First-principles data

## low-density a-InGaZnO4 model with ρ = 4.75 g·cm⁻³, In atom (bonded to 5 O; to 6 O without the defect; 2.41 Å from the defect) at an O vacancy with one H 4.3 Å away (charge +1; as H on metal; the missing O was bonded to 2 In and 1 Ga; the metals nearest to the vacant site are Ga at 1.9 Å, In at 2.4 Å, In at 2.9 Å, Zn at 3.3 Å and Zn at 4.0 Å)
HSE06 on r2SCAN geometries results
remark: such values missed their lab check, which had only other elements; a learned potential made the glass
¹¹⁵In quadrupolar coupling constant C_Q: 221 MHz